formula	symmetry	system	theory	remark	reciprocal of the direction-averaged inverse hole effective mass [m_e]
rhombohedral ScInGa2O6	R3	+1.5% biaxial strain in the (0001) plane	r2SCAN	doubtful	2.101